Calculated properties

| Crystal | Space group | Functional | Remark | Result |
|---|---|---|---|---|
| HfTa3Ni3Al5 | Cm | DFT (PBEsol) | - | modulus of rigidity (G) 111 GPa; Young's modulus E 276 GPa |
| ε-GaSe(0001)/SbI3(0001) junction | - | r2SCAN+rVV10 | - | work of separation W_sep 0.199 J/m^2; minimum atom–atom distance between film and substrate 3.75 Å; interfacial dipole shift -0.0398 eV |
| Au(100)/TlF3(010) junction | - | r2SCAN+rVV10 | - | minimum atom–atom distance between film and substrate 2.34 Å; interfacial dipole shift -2.14 eV |
| SrF2(111)/CdBr2(0001) [4H polytype] junction | - | r2SCAN+rVV10 | - | work of separation W_sep 0.258 J/m^2; minimum atom–atom distance between film and substrate 3.46 Å; interfacial dipole shift 0.350 eV |
| Zr6CuSn2 | P-62m | r2SCAN+rVV10 | - | net spin moment 0.00 μB per atom |
| Li2S(111)/Ag3AsSe3(11-20) junction | - | r2SCAN+rVV10 | - | work of separation W_sep 0.459 J/m^2; minimum atom–atom distance between film and substrate 2.43 Å; interfacial dipole shift -1.39 eV |
| I4/mcm CuAl2(211) on F-43m GaP(100) | - | r2SCAN+rVV10 with HSE06 band edges | this method failed a lab check: a barrier's change between two metals on one substrate | n-type barrier height 1.53 eV; p-type barrier height 0.686 eV |
| WC(10-10)/PtGe(001) junction, coincidence cell 2 | - | r2SCAN+rVV10 | - | work of separation W_sep 2.69 J/m^2; minimum atom–atom distance between film and substrate 1.92 Å; contact potential difference (CPD) 0.777 eV |
| I4mm BaSrTi2O6(100) [perovskite (110)] on P42/mnm ZnF2(100) | - | r2SCAN+rVV10 | - | work of separation W_sep 1.52 J/m^2; minimum atom–atom distance between film and substrate 1.84 Å; interfacial dipole shift -0.902 eV |
| SnS2(0001) deposited on GdNbO4(110) | - | r2SCAN+rVV10 with HSE06 band edges | 4f levels left out | barrier height for holes going from SnS2 to GdNbO4 -0.907 eV; barrier height for electrons going from GdNbO4 to SnS2 -3.81 eV |
| Na2Te(111) contacted by PtSe2(0001) | - | r2SCAN+rVV10 with HSE06 band edges | this method failed a lab check: a barrier's change between two metals on one substrate | n-type barrier height 2.38 eV; p-type barrier height 0.342 eV |
| AlSb(110) contacted by CuAl2(211) | - | r2SCAN+rVV10 with HSE06 band edges | this method failed a lab check: a barrier's change between two metals on one substrate | n-type barrier height 0.905 eV; p-type barrier height 0.649 eV |
| CaF2(111) contacted by Nd(0001), coincidence cell 2 | - | r2SCAN+rVV10 with HSE06 band edges | this method failed a lab check: a barrier's change between two metals on one substrate; 4f levels left out | n-type barrier height 1.73 eV; p-type barrier height 7.76 eV |
| β-(InxGa1−x)2O3 (x = 0.125)–β-(AlxGa1−x)2O3 (x = 0.625) heterointerface, (010) orientation, at the in-plane lattice constant of β-Ga2O3 | - | a dielectric-dependent hybrid + SOC | - | barrier height for electrons going from β-In0.25Ga1.75O3 to β-Al1.25Ga0.75O3 1.49 eV; computed bandgap of β-In0.25Ga1.75O3 4.85 eV; computed bandgap of β-Al1.25Ga0.75O3 6.37 eV |
| Fm-3m NaI(110) on Immm CsS(011) | - | r2SCAN+rVV10 with HSE06 band edges | - | barrier height for holes going from NaI to CsS -1.79 eV; barrier height for electrons going from CsS to NaI -0.0227 eV |
| TiSi2(010) [Cmcm]/ZnP2(001) junction | - | r2SCAN+rVV10 | - | minimum atom–atom distance between film and substrate 2.56 Å; interfacial dipole shift -0.467 eV |